Calculated properties

the reaction CH2C* → CH2* + C* on Mo(321) by RPBE//rev-vdW-DF2 => intrinsic activation energy of the surface step, from the adsorbed reactant 1.03 eV
the reaction PO* → O* + P* on Si-terminated NiSi2(111) by RPBE//rev-vdW-DF2 => intrinsic activation energy of the surface step, from the adsorbed reactant 0.72 eV
reaction Ni(Cp)* → Ni* + (Cp)* on Ni/Si-terminated NiSi(111) by optB88-vdW//rev-vdW-DF2 (remark: the same calculation in rev-vdW-DF2 missed its lab check) => intrinsic activation energy of the surface step, from the adsorbed reactant 1.04 eV
SiICH$_{2}$CHCH$_{2}$ dissociation into CH$_{2}$CHCH$_{2}$ and SiI on the Ni-terminated (100) surface of δ-Ni$_{2}$Si (lattice axes b < a < c) by r²SCAN+rVV10//rev-vdW-DF2 (remark: the same calculation in rev-vdW-DF2 missed its lab check; the saddle has no imaginary mode on a rigid slab; an earlier saddle may be higher) => intrinsic activation energy of the surface step, from the adsorbed reactant 0.87 eV
the reaction Ir(hfac)* → Ir* + hfac* on Ir(211), hfac: hexafluoroacetylacetonate by r²SCAN+rVV10//rev-vdW-DF2 (remark: the same calculation in rev-vdW-DF2 missed its lab check; the barrier may be too low, as DFT didn't follow the whole path) => intrinsic activation energy of the surface step, from the adsorbed reactant 0.81 eV
the reaction SiBr2* → SiBr* + Br* on Si-terminated C49-TiSi2(021) (axes a < c < b) by r²SCAN+rVV10//rev-vdW-DF2 (remark: the same calculation in rev-vdW-DF2 missed its lab check; the surface itself rearranges) => intrinsic activation energy of the surface step, from the adsorbed reactant 0.37 eV, E$_{TS}$ − E(gas-phase reactant) -2.18 eV
the reaction CH2OH* → CHOH* + H* on Si-terminated tetragonal MoSi2(112) by r²SCAN+rVV10//rev-vdW-DF2 (remark: the same calculation in rev-vdW-DF2 missed its lab check; the barrier may be too low, as DFT didn't follow the whole path) => intrinsic activation energy of the surface step, from the adsorbed reactant 1.45 eV
elementary step CH$_{3}$C(CH$_{2}$)NC(CH$_{3}$)N* + * → CH$_{3}$C(CH$_{2}$)N* + CH$_{3}$CN* on Cu(111) by optB88-vdW//rev-vdW-DF2 (remark: the same calculation in rev-vdW-DF2 missed its lab check) => intrinsic activation energy of the surface step, from the adsorbed reactant 1.21 eV